Computed values

We ran HSE06-D3(BJ)//r²SCAN+rVV10 on the reaction O-SiMe2(NMe2)* + H2O → O-SiMe2(OH)* + HNMe2 (co-reactant's ligand exchange; following O-H* + SiMe2(NMe2)2 → O-SiMe2(NMe2)* + HNMe2; the grafted Si is bonded to one O of the surface) on a-SiO₂ with 4.1 OH/nm² (surface supercell of 1.45 nm²) (remark: r2SCAN+rVV10 missed its lab check on barriers; a higher saddle may lie on the way; one patch of a glass that a learned potential made; the saddle covers only a later part of the step) and found that its activation energy with respect to the adsorbed reactant is 0.78 eV, its ΔE‡ measured from the infinitely separated reactants is 0.21 eV, its reverse barrier from the adsorbed products is 0.94 eV and its overall kinetic barrier for reaction and desorption (largest cumulative climb between any state and a later one) is 0.81 eV.